First-principles data

monoclinic TiPt<sub>2</sub>CoSi<sub>4</sub> in Pm, monoclinic, -1.5% uniaxial strain along [010] by MACE-MPA-0 (machine-learned potential) -> volume 14 Å³/atom
orthorhombic ZrVO<sub>4</sub> in Pnna, orthorhombic by PBE+U -> net magnetic moment 0.2 μB/atom